Hf4S3Te3Se2, sheet / PBE / ΔE_mix vs. isostructural 2D Hf4S3Se5 and 2D Hf4S3Te5 2.067 meV/atom
Hf4S3TeSe4, sheet / LDA (remark: doubtful: it includes the strain energy of another functional's geometry) / ΔE_mix vs. isostructural 2D Hf4S3Se5 and 2D Hf4S3Te5 1.572 meV/atom